Nb8O [Fmmm, #69] was studied in DFT-r2SCAN, where its density equals 8.32 g/cm³, its energy above competing phases equals 28 meV/atom, its cohesive energy equals 6.50 eV/atom and its states at Fermi level equals 0.73 per eV per atom.
Li2Mo3Se3S [P1] was studied in r²SCAN+rVV10, where its density equals 5.85 g/cm³, its energy above competing phases equals 5 meV/atom and its cohesive energy equals 4.53 eV/atom.
ZnBe3O4 [I-42m] was studied in DFT-r2SCAN, where its bulk modulus equals 198 GPa.
TaWSe4 [P3m1, #156] was studied in r²SCAN+D4, where its density equals 8.69 g/cm³, its energy above competing phases equals 40 meV/atom and its states at Fermi level equals 0.26 per eV per atom. As measured, W0.50Ta0.50Se2 (alloy, CdCl2 type, R-3m) has a density of 8.999 g/cm³ (powder, X-ray density).